First-principles data

amorphous In-Ga-Zn oxide (In:Ga:Zn = 3:1:2), O atom (bonded to 2 In and 2 Zn; to 2 In and 1 Zn without the defect; 3.58 Å from the defect) at interstitial H (charge -1; as a hydroxyl; nearest metals In at 2.4 Å, In at 2.5 Å, Ga at 2.6 Å, Zn at 2.7 Å and Zn at 2.8 Å) by HSE06 on r2SCAN geometries (remark: such values missed their lab check; a learned potential made the glass; metals trap two of the electrons, and in HSE06 such forms are almost never as stable as charge +1; the sign means little, as η is near 1) -> quadrupole coupling C_Q of ¹⁷O 3.85 MHz
zinc-blende AlP, Sn-for-Al substitution (Sn_Al), +1 charge state, excluding phonon scattering by free carriers by r2SCAN + T-matrix and Boltzmann transport (remark: this method missed its lab check on dopants that give free carriers; the defect's scattering is probably a little low) -> threshold defect concentration (lowering the lattice thermal conductivity at 300 K by 10%) 3.4e+18 cm⁻³, threshold defect concentration (lowering the lattice thermal conductivity at 300 K by 50%) 7e+19 cm⁻³
gas-phase reaction HfCl3 → HfCl2 + Cl by PBE0-D3(BJ) -> Hf-Cl distance to the leaving ligand in the reactant 2.307 Å, total Wiberg-Mayer bond order to the leaving ligand 1.06, relaxed force constant of the bond that breaks 251 N/m, Bader charge on the leaving ligand in the reactant -0.65 e, electronic dissociation energy to unrelaxed fragments 531 kJ/mol
self-trapped holes (a peroxide at charge +2) in amorphous In-Ga oxide (In:Ga = 1:2), on atoms within a few Å of an O site at the top of the valence band, originally bonded to Ga at 1.87 Å, In at 2.02 Å, In at 2.05 Å by DD-PBE0 (remark: a learned potential made the glass; not checked against measurements, and a related check on crystals missed; a single hole may be bound too weakly; one site in one model) -> effective correlation energy U -1.23 eV
an isolated pair of neutral Be and Sc atoms, lowest electronic state found, relative to the separate atoms by scalar-relativistic ωB97M-V (remark: not checked against measurements) -> interaction energy (2.2 Å apart) 0.407 eV
Cl at the coincidence interface of Cu(111) with C-terminated 3C-SiC(-1-1-1), one solute atom per 0.72 nm², matched at 13:9 surface cells, rotated by 13.9°, SiC strained by -1.4% and -1.4% by r²SCAN (remark: not checked against measurements; an idealized interface, with no sites tried inside the SiC) -> free-surface segregation energy from a substitutional site in bulk Cu (negative if bound) (solute on the Cu fracture surface) -3.81 eV
α-cristobalite SiO2(101) at a surface fluorine density of 4.9 nm⁻², etch step (*O)SiF3 + CH3F(g) → *OCH3 + SiF4(g) (CH3F breaking the last Si-O back bond; once the site has reacted with 2 HF), in-plane supercell area: 1.63 nm2 by RPBE//r2SCAN+rVV10 (remark: r2SCAN+rVV10 missed its lab check on barriers) -> activation barrier (from the adsorbed state) 3.21 eV, transition-state energy (relative to the separated reactants) 3.31 eV, reverse barrier (from the adsorbed products) 3.57 eV, overall barrier (largest rise from any state to a later one, desorption included) 3.31 eV
amorphous 10:1:1 indium-gallium-zinc oxide, O atom (bonded to 3 In and 1 Zn at 1.89 to 2.21 Å), defect-free, melt-quenched sample 4 by HSE06 on r2SCAN geometries (remark: such values missed their lab check; a learned potential made the glass) -> quadrupole coupling C_Q of ¹⁷O -0.58 MHz